ZrAl2Si [I-4m2]
functional: the RPA on formation and cohesion (on r2SCAN's orbitals)
remark: from hcp Zr
compound formation energy from RPA total energies: -0.45 eV atom⁻¹

rock salt zirconium(III) nitride [Fm-3m]
functional: the RPA on formation and cohesion (on r2SCAN's orbitals)
remark: from hcp Zr
compound formation energy from RPA total energies: -1.85 eV atom⁻¹
experimental value: formation enthalpy -366 kJ/mol (cubic)